Relaxed structures from a DFT study of these cases:
- an N vacancy with added 2 H near the interface of Al2O3 on GaN(0001)
- an N vacancy near the interface of Al2O3 on GaN(0001)

They can include metastable forms and reference structures, such as a clean host or a free molecule. Learned potentials proposed many of the starting structures, and made any amorphous part.

A periodic cell (Al52Ga75H6N74O79, charge -2, net moment 1 μB), relaxed in r2SCAN:
286
Lattice="11.4785 0 0 -0.4415 11.47 0 -0.3313 -0.3754 23.6772" pbc="T T T"
N 2.52 4.002 0.049
N 7.849 5.488 0.029
N 0.786 10.081 0.031
N 8.73 2.449 0.105
N 10.941 4.777 0.102
N 6.953 8.55 0.145
N 6.528 0.167 0.222
N 0.326 1.68 0.175
N 4.74 6.258 0.164
N 1.674 7.057 0.241
N 3.895 9.358 0.176
N 10.029 7.829 0.296
N 9.142 10.888 0.278
Ga 5.145 1.476 0.666
Ga 2.148 2.193 0.684
Ga 7.343 3.731 0.671
Ga 4.3 4.459 0.738
Ga 2.535 10.62 0.739
Ga 10.467 3.003 0.759
Ga 1.215 5.233 0.78
Ga 9.567 5.995 0.794
Ga 6.547 6.744 0.769
Ga 3.47 7.567 0.812
Ga 0.331 8.35 0.83
Ga 5.656 9.822 0.821
Ga 10.958 11.33 0.793
Ga 8.287 0.726 0.851
Ga 8.672 9.082 0.887
N 5.171 1.435 2.653
N 2.1 2.193 2.652
N 10.49 2.961 2.704
N 7.382 3.722 2.664
N 4.298 4.481 2.692
N 1.216 5.253 2.72
N 9.598 6.008 2.738
N 6.522 6.781 2.72
N 3.428 7.556 2.741
N 2.528 10.615 2.697
N 10.945 11.365 2.731
N 8.274 0.686 2.772
N 0.342 8.323 2.757
N 8.711 9.085 2.803
N 5.638 9.849 2.752
Ga 3.416 0.928 3.342
Ga 5.626 3.209 3.332
Ga 2.54 3.966 3.348
Ga 6.493 0.178 3.37
Ga 0.344 1.689 3.355
Ga 8.714 2.48 3.369
Ga 10.928 4.74 3.374
Ga 7.828 5.492 3.362
Ga 4.753 6.263 3.351
Ga 1.662 7.034 3.385
Ga 10.048 7.794 3.392
Ga 6.944 8.562 3.407
Ga 3.857 9.35 3.369
Ga 0.785 10.101 3.407
Ga 9.17 10.878 3.399
N 6.503 0.174 5.312
N 3.406 0.922 5.295
N 0.335 1.679 5.305
N 8.723 2.464 5.316
N 5.627 3.217 5.285
N 2.535 3.966 5.291
N 10.919 4.735 5.311
N 7.831 5.506 5.305
N 4.752 6.276 5.291
N 1.654 7.028 5.316
N 10.051 7.796 5.332
N 6.953 8.579 5.34
N 3.854 9.349 5.305
N 0.772 10.086 5.343
N 9.175 10.871 5.335
Ga 5.166 1.443 5.948
Ga 4.297 4.496 5.936
Ga 3.422 7.553 5.948
Ga 8.28 0.673 5.959
Ga 2.09 2.195 5.979
Ga 10.496 2.953 5.978
Ga 7.388 3.73 5.962
Ga 1.209 5.242 5.964
Ga 9.597 6.011 5.969
Ga 6.514 6.787 5.96
Ga 0.34 8.293 6.009
Ga 8.735 9.081 5.979
Ga 5.616 9.857 5.966
Ga 2.532 10.61 5.987
Ga 10.941 11.37 6
N -0.085 -0.116 7.945
N 8.288 0.663 7.898
N 5.15 1.453 7.885
N 2.08 2.188 7.929
N 10.495 2.929 7.923
N 7.386 3.732 7.906
N 4.292 4.516 7.873
N 1.183 5.212 7.886
N 9.583 6.005 7.905
N 6.533 6.812 7.896
N 3.429 7.562 7.857
N 0.333 8.275 7.944
N 8.75 9.087 7.917
N 5.616 9.878 7.903
N 2.521 10.605 7.926
Ga 6.502 0.21 8.524
Ga 8.719 2.446 8.545
Ga 5.599 3.238 8.521
Ga 4.748 6.316 8.511
Ga 6.966 8.617 8.526
Ga 3.397 0.913 8.585
Ga 0.33 1.653 8.63
Ga 2.533 3.987 8.561
Ga 10.891 4.732 8.582
Ga 7.825 5.524 8.574
Ga 10.046 7.772 8.599
Ga 3.845 9.328 8.571
Ga 0.775 10.042 8.636
Ga 9.185 10.87 8.588
Ga 1.666 6.993 8.678
H 2.208 7.802 10.096
N 6.504 0.317 10.449
N 4.81 6.358 10.431
N 3.368 0.929 10.534
N 8.704 2.452 10.475
N 5.579 3.273 10.453
N 2.542 4.014 10.504
N 10.784 4.692 10.523
N 7.777 5.529 10.535
N 9.962 7.751 10.533
N 6.97 8.702 10.459
N 3.915 9.448 10.511
N 9.203 10.894 10.535
N 0.318 1.624 10.621
N 0.772 9.986 10.582
Ga 1.139 5.458 10.952
Ga 5.654 10.014 11.015
Ga 5.119 1.517 11.129
Ga 10.448 2.921 11.136
Ga 7.355 3.717 11.054
Ga 4.308 4.609 11.067
Ga 6.521 6.902 11.093
Ga 8.757 9.12 11.119
Ga 8.275 0.687 11.177
Ga 2.088 2.25 11.167
Ga 3.527 7.64 11.197
Ga 0.349 8.024 11.23
Ga 2.505 10.591 11.206
Ga 9.52 5.993 11.252
Ga -0.506 11.244 11.302
H 2.455 6.504 11.761
H 8.3 0.627 12.712
O 0.906 4.922 12.779
O 5.443 10.271 12.845
O 7.294 3.327 12.879
O 4.797 4.769 12.931
O 6.663 7.452 12.869
O 4.845 1.766 12.974
O 1.843 2.394 13.03
O 4.178 7.681 13.003
O 9.062 8.998 12.965
O 10.365 2.921 13.102
O 9.056 6.1 13.15
O -0.26 10.74 13.133
O 2.554 10.844 13.09
O 0.127 7.834 13.265
Al 5.594 3.246 13.746
Al 0.496 3.509 13.746
Al 8.216 7.648 13.7
Al 5.454 8.709 13.709
Al 0.828 6.323 13.838
Al 8.711 2.89 13.9
Al 4.118 6.15 13.866
Al 4.176 11.17 13.887
Al 10.596 9.213 14.068
Al 1.149 11.084 14.332
Al 2.822 2.361 14.516
O 2.455 6.178 14.563
O 8.672 1.328 14.798
O -0.258 5.267 14.885
Al 9.408 5.714 14.917
O 6.896 8.59 14.924
O 4.381 9.582 14.929
O 4.138 3.478 14.982
O 5.585 0.552 15.091
O 9.546 7.605 15.13
O 3.117 0.718 15.195
O 6.67 2.994 15.241
O 8.956 4.034 15.184
O 0.704 9.568 15.241
O 0.473 0.745 15.259
O 1.365 3.124 15.323
O 9.43 10.251 15.272
Al 10.188 0.51 15.394
O 4.819 6.536 15.458
Al 7.07 1.215 15.654
O 7.518 5.962 15.736
Al 7.935 9.637 15.98
Al 6.392 7.266 16.161
Al 7.456 4.24 16.297
Al 2.765 6.572 16.275
Al 4.541 0.907 16.531
Al 0.03 5.246 16.649
Al 4.159 9.295 16.605
O 7.238 11.094 16.605
Al 0.657 2.046 16.651
Al 4.341 3.996 16.68
O 0.951 6.75 16.706
O 2.766 8.276 16.745
O 10.348 1.585 16.809
Al 0.996 8.768 16.805
O 9.855 5.858 17.02
Al 9.55 7.612 17.014
O 7.948 8.31 17.154
O 6.196 1.505 17.277
O 3.823 2.402 17.299
O 5.915 4.503 17.387
O 3.17 5.202 17.374
O 5.364 8.17 17.377
O 10.764 8.818 17.432
O 0.187 3.714 17.522
O 4.024 10.825 17.499
O 8.52 3.859 17.779
Al 9.504 2.462 18.041
Al 7.134 0.364 18.118
O 1.533 1.415 18.127
O 1.544 9.762 18.429
Al 9.076 5.378 18.721
O 8.509 1.17 18.771
Al 3.3 2.319 18.981
Al 1.56 -0.073 19.125
O 9.656 7.207 19.081
Al 5.057 7.699 19.054
Al 10.294 9.31 19.075
Al 5.879 4.632 19.198
O -0.615 11.032 19.234
Al 2.9 5.345 19.308
O 5.925 10.781 19.294
Al 0.329 3.494 19.37
O 2.161 3.681 19.404
O 4.627 6.021 19.371
O 1.616 6.642 19.429
O 8.712 10.122 19.385
Al 4.106 10.652 19.383
O 10.575 2.221 19.459
O 10.687 4.954 19.532
O 3.74 8.818 19.471
O 3.39 0.585 19.599
Al 1.924 8.445 19.647
Al 9.896 0.505 19.678
O 4.821 3.253 19.69
O 7.524 5.2 19.713
Al -0.231 6.682 19.869
O 6.49 8.072 19.945
Al 7.14 9.649 19.851
O 0.09 8.516 20.104
O 1.57 -0.311 21.109
O 6.73 2.068 21.342
O 0.528 3.603 21.31
O 3.027 5.168 21.287
O 3.972 10.624 21.339
O 9.346 0.636 21.408
O 3.396 2.274 21.542
Al 5.236 2.927 21.548
O 5.788 4.773 21.526
O 2.026 8.624 21.474
O 8.947 3.846 21.576
Al 7.588 5.126 21.646
O 10.789 6.33 21.602
O 7.245 9.745 21.627
Al 3.14 0.447 21.663
O 8.012 6.913 21.733
O 4.824 7.634 21.745
Al 2.235 3.65 21.823
O 10.019 9.264 21.768
Al 0.464 9.577 21.763
Al 8.343 2.127 21.9
Al 10.599 4.514 21.886
Al 6.622 8.062 21.888
Al 4.461 5.893 21.985
Al 3.653 8.993 21.996
Al 8.759 10.478 22.137
Al 9.612 7.531 22.152
H -0.029 1.284 22.832
H 6.231 -0.237 22.879
H 1.34 6.714 22.898
N 3.077 0.503 23.638
N 5.252 2.856 23.635

A periodic cell (Al52Ga75H6N74O79, charge +2, net moment 1 μB), relaxed in r2SCAN:
286
Lattice="11.4785 0 0 -0.4415 11.47 0 -0.3313 -0.3754 23.6772" pbc="T T T"
N 7.872 5.512 0.042
N 0.805 10.099 0.045
N 8.752 2.477 0.113
N 2.533 4.016 0.062
N 6.553 0.186 0.23
N 0.345 1.705 0.193
N 10.961 4.802 0.157
N 4.763 6.276 0.186
N 6.975 8.569 0.152
N 3.917 9.372 0.203
N 1.694 7.073 0.258
N 10.05 7.851 0.296
N 9.168 10.917 0.269
Ga 5.173 1.494 0.668
Ga 2.169 2.209 0.696
Ga 7.365 3.755 0.68
Ga 4.32 4.474 0.744
Ga 2.556 10.639 0.745
Ga 8.312 0.749 0.849
Ga 10.485 3.021 0.785
Ga 1.243 5.253 0.807
Ga 9.58 6.026 0.819
Ga 6.571 6.767 0.779
Ga 3.491 7.582 0.828
Ga 0.35 8.367 0.835
Ga 5.685 9.843 0.826
Ga 10.976 11.353 0.796
Ga 8.695 9.111 0.881
N 5.201 1.456 2.658
N 2.123 2.218 2.67
N 10.514 2.99 2.734
N 7.41 3.746 2.679
N 4.319 4.497 2.708
N 1.242 5.275 2.75
N 6.552 6.8 2.737
N 2.554 10.637 2.708
N 10.965 11.39 2.741
N 8.304 0.709 2.777
N 9.625 6.031 2.765
N 3.452 7.572 2.763
N 0.366 8.341 2.772
N 8.738 9.109 2.806
N 5.67 9.868 2.76
Ga 3.447 0.954 3.328
Ga 5.655 3.228 3.325
Ga 4.784 6.278 3.344
Ga 6.524 0.199 3.356
Ga 0.366 1.712 3.355
Ga 8.738 2.5 3.372
Ga 2.563 3.988 3.357
Ga 10.956 4.768 3.392
Ga 7.857 5.513 3.37
Ga 1.686 7.055 3.386
Ga 10.068 7.819 3.389
Ga 6.974 8.582 3.404
Ga 3.89 9.373 3.351
Ga 0.807 10.126 3.389
Ga 9.191 10.898 3.395
N 6.537 0.193 5.307
N 3.442 0.952 5.291
N 0.357 1.708 5.32
N 8.754 2.484 5.334
N 5.661 3.236 5.29
N 2.553 3.996 5.324
N 7.874 5.529 5.33
N 4.788 6.288 5.301
N 1.684 7.052 5.343
N 10.075 7.817 5.346
N 3.895 9.372 5.302
N 0.797 10.117 5.34
N 9.194 10.886 5.35
N 10.96 4.77 5.358
N 6.988 8.595 5.354
Ga 5.209 1.458 5.925
Ga 4.332 4.504 5.916
Ga 6.551 6.803 5.948
Ga 3.47 7.578 5.892
Ga 5.66 9.883 5.943
Ga 2.568 10.638 5.93
Ga -0.08 -0.072 5.97
Ga 8.3 0.693 5.95
Ga 2.119 2.21 5.956
Ga 10.52 2.983 5.974
Ga 7.42 3.751 5.951
Ga 1.243 5.273 5.982
Ga 9.63 6.042 5.987
Ga 0.356 8.33 5.957
Ga 8.762 9.097 5.98
N 3.493 7.587 7.841
N -0.074 -0.088 7.938
N 8.303 0.679 7.911
N 5.202 1.457 7.875
N 2.109 2.202 7.927
N 10.527 2.985 7.947
N 7.423 3.756 7.911
N 4.323 4.509 7.869
N 6.561 6.818 7.905
N 0.366 8.317 7.932
N 8.787 9.084 7.949
N 5.664 9.895 7.899
N 2.563 10.625 7.879
N 1.243 5.287 7.996
N 9.635 6.049 7.961
Ga 3.456 0.923 8.519
Ga 8.741 2.462 8.525
Ga 5.644 3.233 8.494
Ga 2.584 3.98 8.535
Ga 4.789 6.292 8.463
Ga 1.749 7.099 8.475
Ga 6.989 8.62 8.514
Ga 3.899 9.369 8.491
Ga 0.82 10.095 8.531
Ga 6.525 0.212 8.55
Ga 0.347 1.687 8.574
Ga 10.93 4.773 8.606
Ga 7.863 5.54 8.562
Ga 10.105 7.811 8.627
Ga 9.188 10.883 8.555
N 5.622 3.241 10.433
N 4.755 6.294 10.398
N 3.87 9.35 10.435
N 6.48 0.251 10.513
N 3.452 0.871 10.47
N 8.708 2.446 10.463
N 2.612 3.893 10.501
N 7.82 5.549 10.54
N 6.964 8.659 10.461
N 0.835 10.067 10.48
N 9.185 10.879 10.523
N 0.321 1.652 10.594
N 10.864 4.744 10.598
N 10.103 7.795 10.635
Ga 7.379 3.725 11.031
Ga 3.492 7.577 11.038
Ga -0.092 -0.169 11.135
Ga 2.156 2.11 11.084
Ga 10.414 2.922 11.142
Ga 4.364 4.532 11.059
Ga 6.488 6.862 11.068
Ga 8.702 9.125 11.137
Ga 5.621 9.932 11.08
Ga 2.578 10.586 11.131
Ga 8.258 0.682 11.192
Ga 5.138 1.516 11.168
Ga 1.195 4.939 11.215
Ga 9.536 6.032 11.313
H 1.821 6.428 11.298
Ga 0.091 8.635 11.534
H 8.288 0.586 12.729
O 7.256 3.352 12.849
O 6.499 7.358 12.843
O 1.969 1.993 12.916
O 4.754 4.777 12.905
O 3.806 7.527 12.876
O 5.269 10.034 12.885
O -0.222 10.094 12.854
O 4.673 1.97 12.975
O 0.971 4.38 12.984
O 8.956 8.944 12.979
O 2.51 10.66 13.015
O 10.268 2.796 13.056
O 0.627 7.495 13.149
O 9.055 6.17 13.172
H 1.291 8.065 13.583
Al 0.495 2.632 13.737
Al 8.036 7.626 13.7
Al 5.592 3.333 13.752
Al 5.248 8.426 13.812
Al 8.64 2.925 13.906
Al 0.911 5.818 13.942
Al 4.045 6.077 13.886
Al 4.064 10.909 13.999
Al 1.094 11.011 14.148
O 0.147 0.78 14.286
Al 3.079 2.195 14.311
Al 10.318 9.241 14.27
O 8.588 1.384 14.835
O 2.458 6.021 14.754
O 6.907 8.631 14.856
O 5.464 0.55 15.017
O 4.145 3.507 14.991
O -0.334 5.386 15.031
Al 9.365 5.787 14.963
O 4.259 9.448 14.997
O 3.035 0.526 15.109
O 5.03 6.874 15.07
O 9.59 7.729 15.146
Al 10.14 0.624 15.239
O 6.662 3.013 15.207
O 8.946 4.077 15.151
O 0.561 9.6 15.209
O 1.488 2.787 15.256
O 9.338 10.377 15.266
Al 6.96 1.212 15.617
O 7.514 6.005 15.637
Al 7.858 9.684 15.954
Al 6.444 7.34 16.143
Al 7.45 4.263 16.271
Al 2.473 6.536 16.471
O 7.084 11.09 16.538
Al 4.489 0.844 16.559
O 10.625 1.619 16.629
Al 4.305 3.945 16.712
O 2.634 8.258 16.728
Al 4.085 9.207 16.693
Al 0.853 2.259 16.82
Al -0.149 5.331 16.78
O 0.767 6.811 16.917
Al 0.905 8.888 16.875
O 9.674 5.922 17.023
Al 9.509 7.695 17.135
O 7.874 8.335 17.111
O 6.12 1.506 17.24
O 3.752 2.357 17.296
O 5.9 4.531 17.342
O 3.176 5.21 17.394
O 5.299 8.059 17.367
O 10.674 8.979 17.445
O 0.28 3.804 17.514
O 4.006 10.78 17.507
O 8.552 3.822 17.72
Al 9.599 2.437 17.872
Al 7.114 0.391 18.076
O 1.561 1.431 18.208
O 1.527 9.794 18.432
O 8.602 1.132 18.54
Al 9.037 5.359 18.722
Al 3.322 2.32 19.042
O 9.663 7.29 19.057
Al 5.07 7.689 19.088
Al 1.571 -0.06 19.204
Al 5.879 4.644 19.182
Al 10.282 9.36 19.155
O 5.934 10.842 19.293
O -0.607 11.072 19.3
O 10.584 2.266 19.355
Al 0.323 3.557 19.426
O 2.163 3.692 19.43
O 10.71 5.03 19.4
Al 2.923 5.347 19.4
O 4.641 6.015 19.393
O 3.745 8.828 19.427
O 8.696 10.171 19.386
Al 4.129 10.656 19.416
O 1.657 6.653 19.465
O 3.422 0.58 19.617
Al 9.887 0.551 19.647
O 4.83 3.267 19.665
O 7.521 5.201 19.688
Al 1.944 8.457 19.666
Al -0.219 6.717 19.856
O 6.503 8.12 19.938
Al 7.132 9.707 19.878
O 0.119 8.531 20.101
O 1.604 -0.299 21.132
O 6.756 2.109 21.318
O 0.509 3.66 21.313
O 3.05 5.17 21.318
O 9.335 0.685 21.369
O 4.001 10.618 21.352
O 3.408 2.291 21.526
O 5.805 4.787 21.532
O 2.049 8.642 21.486
Al 5.259 2.951 21.563
O 8.974 3.887 21.576
O 10.771 6.331 21.574
O 7.254 9.779 21.644
Al 3.176 0.456 21.689
Al 7.598 5.147 21.665
O 8.018 6.932 21.721
O 4.838 7.647 21.739
O 10.031 9.287 21.741
Al 2.237 3.66 21.843
Al 0.489 9.594 21.787
Al 8.357 2.166 21.911
Al 6.637 8.089 21.896
Al 10.601 4.547 21.977
Al 4.486 5.908 22.011
Al 3.671 9.001 22.033
Al 8.777 10.519 22.123
Al 9.618 7.552 22.151
H -0.014 1.312 22.849
H 6.259 -0.225 22.886
H 1.368 6.725 22.915
N 5.273 2.875 23.639
N 3.102 0.523 23.651

A periodic cell (Al52Ga75H6N74O79, charge -1), relaxed in r2SCAN:
286
Lattice="11.4785 0 0 -0.4415 11.47 0 -0.3313 -0.3754 23.6772" pbc="T T T"
N 2.52 3.999 0.049
N 7.851 5.484 0.028
N 0.787 10.079 0.032
N 8.732 2.447 0.107
N 10.943 4.775 0.107
N 6.955 8.547 0.142
N 6.53 0.166 0.221
N 0.327 1.679 0.179
N 4.741 6.254 0.164
N 1.674 7.054 0.241
N 3.896 9.356 0.173
N 10.03 7.825 0.298
N 9.143 10.886 0.281
Ga 5.146 1.475 0.663
Ga 2.149 2.192 0.684
Ga 7.344 3.728 0.669
Ga 4.301 4.455 0.734
Ga 2.536 10.62 0.731
Ga 8.289 0.725 0.849
Ga 10.468 3.001 0.762
Ga 1.216 5.23 0.78
Ga 9.567 5.991 0.794
Ga 6.55 6.741 0.762
Ga 3.472 7.565 0.806
Ga 0.332 8.348 0.827
Ga 5.66 9.821 0.811
Ga 10.958 11.329 0.791
Ga 8.673 9.08 0.884
N 5.171 1.436 2.654
N 2.099 2.196 2.656
N 10.491 2.962 2.711
N 7.382 3.721 2.667
N 4.295 4.478 2.692
N 1.216 5.253 2.723
N 9.599 6.004 2.742
N 6.526 6.78 2.716
N 3.43 7.557 2.74
N 5.644 9.851 2.744
N 2.526 10.62 2.691
N 10.944 11.367 2.731
N 8.277 0.686 2.772
N 0.342 8.323 2.757
N 8.712 9.085 2.803
Ga 3.416 0.931 3.336
Ga 5.625 3.209 3.33
Ga 2.538 3.968 3.348
Ga 4.758 6.259 3.333
Ga 3.861 9.36 3.346
Ga 6.495 0.18 3.361
Ga 0.344 1.689 3.355
Ga 8.714 2.48 3.366
Ga 10.93 4.74 3.375
Ga 7.828 5.49 3.359
Ga 1.662 7.034 3.374
Ga 10.046 7.792 3.382
Ga 6.945 8.56 3.4
Ga 0.785 10.104 3.395
Ga 9.17 10.877 3.395
N 6.505 0.181 5.307
N 3.402 0.93 5.295
N 0.335 1.679 5.311
N 8.722 2.465 5.318
N 5.622 3.221 5.289
N 2.529 3.974 5.303
N 10.923 4.735 5.322
N 7.831 5.505 5.308
N 4.761 6.271 5.274
N 1.657 7.033 5.314
N 10.047 7.792 5.328
N 6.953 8.576 5.338
N 3.86 9.371 5.283
N 0.771 10.091 5.335
N 9.176 10.869 5.338
Ga 5.165 1.445 5.941
Ga 4.295 4.502 5.934
Ga 3.448 7.569 5.88
Ga 5.623 9.865 5.948
Ga 8.281 0.672 5.953
Ga 2.087 2.2 5.979
Ga 10.493 2.949 5.973
Ga 7.385 3.728 5.958
Ga 1.207 5.248 5.96
Ga 9.593 6.01 5.965
Ga 6.514 6.785 5.956
Ga 0.331 8.303 5.974
Ga 8.734 9.079 5.974
Ga 2.529 10.618 5.971
Ga 10.94 11.369 5.998
N 3.474 7.595 7.782
N 8.291 0.657 7.897
N 5.143 1.454 7.883
N 2.072 2.208 7.939
N 10.496 2.925 7.925
N 7.38 3.725 7.909
N 4.281 4.53 7.882
N 1.179 5.25 7.914
N 9.574 6 7.907
N 6.523 6.808 7.901
N 0.328 8.275 7.923
N 8.754 9.074 7.918
N 5.629 9.886 7.887
N 2.51 10.614 7.918
N -0.522 11.343 7.952
Ga 6.501 0.215 8.517
Ga 8.714 2.438 8.543
Ga 5.589 3.238 8.515
Ga 4.739 6.329 8.513
Ga 1.718 7.04 8.469
Ga 6.966 8.614 8.518
Ga 3.859 9.354 8.522
Ga 3.389 0.923 8.579
Ga 0.326 1.644 8.63
Ga 2.525 4.004 8.565
Ga 10.869 4.724 8.574
Ga 7.812 5.516 8.571
Ga 10.043 7.759 8.603
Ga 0.775 10.028 8.633
Ga 9.182 10.859 8.585
H 2.336 7.199 9.92
N 6.484 0.305 10.446
N 5.547 3.266 10.449
N 3.336 0.94 10.531
N 8.685 2.425 10.475
N 2.482 4.1 10.519
N 10.728 4.645 10.523
N 7.739 5.509 10.534
N 4.755 6.369 10.456
N 9.953 7.717 10.544
N 6.953 8.685 10.453
N 3.89 9.454 10.461
N 9.202 10.865 10.532
N 0.316 1.582 10.622
N 0.784 9.858 10.589
Ga 0.986 5.423 10.99
Ga 5.641 10.003 11.002
Ga 5.1 1.506 11.133
Ga 10.428 2.863 11.145
Ga 7.335 3.692 11.052
Ga 4.296 4.601 11.078
Ga 6.499 6.888 11.104
Ga 8.743 9.096 11.123
Ga 8.262 0.658 11.177
Ga 2.064 2.273 11.169
Ga 3.566 7.719 11.213
Ga 2.487 10.587 11.2
Ga 9.47 5.965 11.267
Ga 0.322 7.922 11.286
Ga -0.502 11.176 11.299
H 2.104 7.619 11.839
H 8.287 0.587 12.71
O 0.99 4.973 12.81
O 5.406 10.228 12.828
O 7.295 3.305 12.874
O 4.803 4.748 12.93
O 6.683 7.439 12.866
O 4.825 1.767 12.969
O 1.841 2.426 13.021
O 4.22 7.601 13.005
O 9.06 8.981 12.964
O 10.377 2.944 13.097
O -0.256 10.712 13.125
O 2.547 10.818 13.076
O 9.057 6.076 13.161
O 0.1 7.812 13.264
Al 8.226 7.63 13.712
Al 5.462 8.677 13.718
Al 5.598 3.225 13.75
Al 0.503 3.548 13.77
Al 8.715 2.882 13.901
Al 4.16 6.105 13.916
Al 0.837 6.344 13.912
Al 4.158 11.132 13.902
Al 10.584 9.199 14.081
Al 1.148 11.065 14.329
Al 2.832 2.351 14.503
O 2.483 6.185 14.578
O 8.682 1.311 14.78
O -0.249 5.219 14.877
Al 9.4 5.696 14.946
O 6.903 8.577 14.924
O 4.372 9.546 14.928
O 4.143 3.477 14.98
O 5.594 0.525 15.076
O 9.559 7.593 15.133
O 3.13 0.696 15.168
O 6.677 2.973 15.234
O 8.96 4.011 15.19
O 0.708 9.545 15.232
O 0.479 0.728 15.251
O 1.38 3.108 15.325
O 9.437 10.238 15.269
Al 10.194 0.498 15.393
O 4.85 6.515 15.489
Al 7.079 1.191 15.644
O 7.531 5.945 15.733
Al 7.945 9.621 15.982
Al 6.421 7.26 16.187
Al 7.454 4.219 16.301
Al 2.77 6.562 16.297
Al 4.554 0.892 16.527
Al 4.163 9.278 16.614
O 7.251 11.081 16.601
Al 0.665 2.031 16.65
Al 4.344 3.982 16.686
Al 0.035 5.219 16.652
O 0.944 6.737 16.663
O 10.356 1.573 16.803
O 2.765 8.262 16.764
Al 0.999 8.77 16.81
O 9.861 5.834 16.995
Al 9.559 7.591 17.039
O 7.948 8.282 17.145
O 6.204 1.488 17.263
O 3.829 2.384 17.29
O 5.92 4.486 17.388
O 3.167 5.186 17.378
O 5.371 8.166 17.385
O 10.766 8.815 17.428
O 0.193 3.694 17.521
O 4.026 10.814 17.494
O 8.523 3.844 17.778
Al 9.514 2.45 18.038
Al 7.143 0.354 18.115
O 1.543 1.403 18.121
O 1.54 9.756 18.427
Al 9.077 5.356 18.719
O 8.515 1.161 18.767
Al 3.301 2.308 18.974
O 9.657 7.181 19.046
Al 1.569 -0.078 19.128
Al 5.058 7.694 19.063
Al 10.308 9.325 19.069
Al 5.88 4.623 19.2
O -0.609 11.037 19.235
Al 2.902 5.334 19.316
O 5.93 10.774 19.29
Al 0.333 3.485 19.375
O 2.163 3.669 19.406
O 4.628 6.013 19.369
O 1.614 6.634 19.413
O 8.717 10.112 19.376
Al 4.112 10.646 19.387
O 10.579 2.213 19.458
O 10.693 4.944 19.518
O 3.739 8.814 19.473
O 3.395 0.578 19.598
Al 1.923 8.437 19.645
Al 9.898 0.504 19.682
O 4.82 3.244 19.685
O 7.527 5.189 19.711
Al -0.234 6.672 19.86
O 6.495 8.068 19.946
Al 7.146 9.645 19.852
O 0.084 8.505 20.096
O 1.574 -0.318 21.108
O 6.731 2.063 21.342
O 0.527 3.599 21.311
O 3.027 5.164 21.285
O 3.975 10.618 21.34
O 9.347 0.631 21.41
O 3.399 2.269 21.544
Al 5.236 2.92 21.546
O 5.789 4.767 21.522
O 2.022 8.615 21.472
O 8.95 3.841 21.576
Al 7.59 5.12 21.643
O 10.783 6.323 21.594
O 7.251 9.74 21.627
Al 3.144 0.443 21.664
O 8.015 6.907 21.731
O 4.825 7.628 21.742
Al 2.236 3.644 21.822
O 10.022 9.259 21.77
Al 0.464 9.573 21.764
Al 8.344 2.123 21.901
Al 10.599 4.508 21.892
Al 6.625 8.057 21.885
Al 4.463 5.888 21.983
Al 3.652 8.987 21.991
Al 8.762 10.474 22.139
Al 9.614 7.526 22.154
H -0.029 1.286 22.835
H 6.233 -0.234 22.876
H 1.34 6.71 22.899
N 3.078 0.503 23.639
N 5.253 2.854 23.636
